cubic ZnTe, Co_Zn, ground-state structure at each charge state q by r²SCAN (remark: not checked against measurements) -> algebraically smallest eigenvalue of Pij, the elastic dipole tensor, in the -1 charge state with EF at the valence-band edge (positive if the crystal expands) -3.0 eV, intermediate principal double-force moment of the defect (elastic dipole, positive = expansive), charge -1, Fermi level at the top of the valence band -3.0 eV, largest principal elastic dipole component, q = -1, Fermi level referenced to and set at the VBM (positive sign for lattice dilation) -1.2 eV
α-quartz GeO2, (F_O + Y_Ge) complex, charge -1, spin 1/2, about C1 symmetry, nucleus: F with 1 Y at 2.16 Å and 1 Ge at 2.17 Å, part of the defect, 2.17 Å from the atom with the most spin by PBEsol on HSE06 geometries (remark: this charge is never the stable one; in a test radical the isotropic part was over 25% off the all-electron value) -> isotropic ¹⁹F hyperfine coupling constant 478 MHz, ¹⁹F dipolar hyperfine coupling T (A∥ = A_iso + 2T) 198 MHz
substitutional La on the Hf site with a paired O vacancy at the 180° domain boundary on the (100) plane in polar Pca2₁ HfO2, tetragonal mode flipped across the wall, polar layers aligned, charge state +1, fractional positions (0, 0, 0) and (-0.25, -0.25, 0.25) in the non-polar parent cell, O site of coordination 3, 1 defect per 51 Å² of wall, O passing through the cation plane as the wall moves by LDA on r²SCAN+rVV10 geometries (remark: not checked against measurements; the wall slides freely from some places; a well on the path isn't counted; uncorrected for its images' field, which can attract the wall) -> overall migration barrier of the domain wall past the defect in the easier direction 1.127 eV, highest overall energy barrier for domain-wall motion past the defect in the harder direction 1.230 eV
N_Ge near the GeO2/Ge(001) interface, d_int = 4.0 Å (in Ge, from interface #1) by HISS (remark: one site in one model; one charge is only metastable; the same calculation in HSE06 missed its lab check) -> +1/0 CTL with respect to the VBM of Ge -0.31 eV